At the BEEF-vdW on rev-vdW-DF2 geometries level, an ordered monolayer of the sulfonic acid C12H26O3S (R-SO3H → RSO3* + ½ H2, R = dodecyl) on bare Co(0001) substrate (grafting density 3.17 molecules/nm², 1 per simulation cell) (remark: not checked against measurements; uncertain by about 0.2 μB) shows a change in spin moment of the ferromagnetic slab upon adsorption of 0.1 μB per molecule.